PBE0-D3(BJ)//ωB97X-D3(BJ) gives the gas-phase formation of ScCl2F and SiClF3 from ScCl3 and SiF4 via ligand exchange (remark: not checked against measurements) a ΔrH(298 K) of 33.8 kJ/mol.
HSE06+D3(BJ) predicts that Mo substituting for Al near the interface of amorphous Al2O3 on single-layer MoS2 (2.0 Å from interface 1 in a-Al2O3, coordinated by 4 O) (remark: one site in one model; the defect moves or rebonds away from this site) has a total spin magnetization in charge state +2 of 1 μ_B, a d_min of the Mo atom (bond to O, q = +2) of 1.781 Å, a Q(Mo) from IAO analysis, charge state +2 of 1.83 e and a highest Hirshfeld atomic spin density, on Mo, q = +2 of 0.81 μ_B.
LAK on r2SCAN geometries gives a Ga atom (neighbours O at 1.80, 1.83 and 1.84 Å; H at 1.74 Å; nearest metal Zn at 2.93 Å; 1.74 Å from the defect) at an O vacancy holding one H (charge 0; as H on metal; the missing O was bonded to 2 Ga and 2 Zn; nearest metals Zn at 2.0 Å, Zn at 2.1 Å, Ga at 2.1 Å, Ga at 2.3 Å and Zn at 3.1 Å) in amorphous mixed oxide of indium, gallium and zinc in the atomic proportions 1:3:6 (remark: a learned potential made the glass; this form is never the stable one in HSE06) a s-projected atomic spin population (PAW sphere) of 0.003 electrons, an α minus β p-electron population in the atom's PAW sphere of 0.009 electrons and a d contribution to the atomic spin moment inside the PAW sphere of 0.002 electrons.
HSE06 gives Si on As's site next to Zn on Ga's site in zinc-blende GaAs (space group F-43m) (charge -1, spin 1/2, about C3v symmetry, nucleus: Ga with 4 As at 2.45 to 2.46 Å, 6.14 Å from the atom with the most spin, mean of 3 alike) (remark: the isotropic part lacks core polarization) an A_iso(⁶⁹Ga) of 8.64 MHz and an anisotropic part (A∥ − a_iso)/2 of the ⁶⁹Ga hyperfine interaction of 2.53 MHz.
HSE06 ΔSCF on r2SCAN+rVV10 geometries predicts that a surface O atom (bonded to H and Zr, and to Ga of the adsorbate; accepting an H bond from O; 0.4 Å above the adsorbate-free surface's top heavy atom) beside intact adsorbed GaMe3 on hydroxylated m-ZrO2(-111) slab with 4.5 bridge-bonded OH per nm² of surface (surface coverage 0.75 nm⁻²) (remark: its lab check passed, but had no case like this; a bond of the surface opens) has an EB(O 1s) (adsorbate-free surface E_vac = 0, calibrated to one experimental line) of 536.09 eV and an oxygen 1s core-electron binding energy shift (ΔCEBE) from the same level in the substrate of 1.46 eV.
HSE06 gives a substitutional Na impurity at the Ca site next to a vacant F site (Na_{Ca}–Va_{F}) in alpha-calcium fluoride (lowest-energy structure taken separately for each charge) (remark: the supercell may bias an open shell's anisotropy; not checked against measurements) a rate of change of the formation energy with equibiaxial tensile strain in (001), charge -1, Fermi level at the top of the valence band of -46 meV/%, a dE_f/dε for uniaxial stress ∥ [110] (ε > 0 in tension, q = -1, EF = E_VBM, min. over orientations) of -13 meV/% and a maximum strain derivative of the defect formation energy over orientations, uniaxial tension along [110], charge state -1, Fermi level at the VBM of -11 meV/%.
r2SCAN gives oxygen-deficient ZrO2 in the antipolar Pbca phase, with 1.56% of oxygen sites empty and no charge compensation (epitaxially constrained to the polar phase's -2% biaxially strained (111) plane, in its own most stable orientation, Zr32O63 cell) (remark: not checked against measurements) an energy relative to the polar orthorhombic Pca2_1 film of -18.1 meV per formula unit.
RPBE gives a Ti adatom on Au(111) (remark: the same calculation in r2SCAN+rVV10 missed its lab check on metal adatoms; the adatom is metastable, as it's lower once it enters or rearranges the surface) an energy change on adsorbing an isolated atom on the surface (negative if bound) of -3.299 eV.
r2SCAN+rVV10 gives a single Mn atom adsorbed at a close-packed step of Pt(100) (remark: this method missed its lab check on barriers) a hop barrier on the terrace at the top of the step of 0.887 eV, an activation energy for adatom hopping along the foot of the step of 0.572 eV, a step-edge crossing barrier for a downward hop, referenced to the adatom at the upper edge of 0.984 eV, an ES barrier for descent by hopping, E_saddle(step) − E_saddle(terrace) of 0.264 eV, a descent saddle-point energy for the exchange mechanism, relative to the upper-edge adsorption site of 0.893 eV and an EES (exchange), descent saddle relative to terrace saddle of 0.173 eV.
r2SCAN predicts that a substitutional Ga impurity at the Si site next to a vacant C site (Ga_{Si}–Va_{C}) in 4H-silicon carbide (4H polytype, charge -1, on the C site with 4 Si at 1.89 Å and the Si site with 4 C at 1.89 to 1.90 Å, atom: C with 3 Si at 1.85 to 1.89 Å and 1 Ga at 2.08 Å, 2.1 Å from the defect) (remark: the vacancy's electrons may be shared out unevenly) has a ground-state q_Bader(C) of -2.51 e and a change in C Bader charge relative to the perfect crystal of 0.26 e.
RPBE//rev-vdW-DF2 gives the decomposition of surface-bound MoF6 to surface-bound MoF5 and F on Mo(321) already carrying 10.8 F adatoms per nm² (1.11 nm² surface supercell) (remark: it may split as it lands; the reactant is unbound in this method, so this means little) an activation barrier relative to the adsorbed reactant of 0.10 eV.
LAK ΔSCF on r2SCAN geometries predicts that a Hf atom (bonded to 6 O at 2.02 to 2.71 Å and 1 N at 2.14 Å; bonded to the added N; 3.0 Å into the orthorhombic Hf0.5Zr0.5O2 from the electrode's outer plane that the polarization points away from) at N on O's site (1.3 Å outside the electrode's outer plane that the polarization points away from) in a stack of orthorhombic-phase Hf0.5Zr0.5O2 layer contacted on both sides by W(001), with oxygen added at 6.0 atoms nm⁻² (remark: atoms' shifts narrowly missed their lab check; one small model of the interface; the stack has a lower, rebuilt form; the frozen core made Hf's shifts 21% too large in test molecules) has a change in the same atom's Hf 4f binding energy on introducing the defect of -0.36 eV.
PBEsol on HSE06 geometries gives Si on In's site next to interstitial H in zinc-blende InP (space group F-43m) (charge +1, spin 1/2, about C3v symmetry, nucleus: Si with 1 H at 1.75 Å and 3 P at 2.27 Å, part of the defect, 3.33 Å from the atom with the most spin) (remark: this charge is never the stable one) a N↑ − N↓ in the atom's Voronoi cell of 0.218 electrons.
optB88-vdW on rev-vdW-DF2 geometries predicts that an ordered monolayer of the phosphonic acid C18H39O3P (R-PO(OH)2 → RPO3H* + ½ H2, R = octadecyl) on clean Pd(111) single-crystal surface (surface density 4.36 molecules per nm², 2 in each cell) (remark: this kind of calculation missed its lab check; r2SCAN+rVV10's magnetism here may be an artefact; such changes were mostly too negative; noisy by about 0.05 eV; without spin, though the layer may be magnetic) has a work function change upon coating of -1.51 eV.
LC-ωPBE-D3(BJ)/SMD//B3LYP-D4 predicts that Si–N bond cleavage in Si(NH2)3-N(SiH3)2 (a silicon nitride cluster model) by OH⁻ with N(CH3)4⁺ in aqueous solution (3 extra explicit H2O, [preassociated etchant] = 1 M, associative mechanism) (remark: this method missed its lab check; the change with temperature is unreliable; ωB97M-V's Si-N barriers are far below those from measured etch rates) has a log10 k (Eyring, per bond, k in s⁻¹, 80 °C, 1 M preassociated etchant) of 2.8.
LAK ΔSCF on r2SCAN geometries predicts that an O atom (bonded to 3 W at 2.01 to 2.19 Å; 3.2 Å from the defect's centre; 1.1 Å outside the electrode's outer plane) at La on Hf's site (2.7 Å into the monoclinic HfO2(010) from the electrode's outer plane) in a stack of monoclinic HfO2(010) film with W(110) top and bottom electrodes and 5.6 × 10¹⁴ cm⁻² of extra oxygen (remark: atoms' shifts narrowly missed their lab check; one small model of the interface; includes a wider rearrangement of the stack; atoms move off their sites; the shift's zero is unsure by a few tenths of an eV) has an oxygen 1s core-electron binding energy relative to its average between 3 and 5.5 Å from the metal in defect-free monoclinic HfO2(010) of -0.54 eV.